Computed values

Compound & System & Method & Remark & Initial-state part of the C 1s shift (relative to C bonded to 3 H and C in gaseous Hf(NEt2)4) [eV] \\
\hline
amorphous SiO2 with 4.1 OH per nm² & C atom (in C16H41HfN4; bonded to 3 H and C; C-C 1.52 Å) of reacted Hf(NEt2)4 (turned into C16H41HfN4 (with H from the slab, on O)), coverage 0.34 per nm² & r2SCAN ΔSCF on r2SCAN+rVV10 geometries & not checked against measurements; one small patch, and a learned potential made the glass; the surface is metastable, as it has a lower form; other products may be lower & 0.04 \\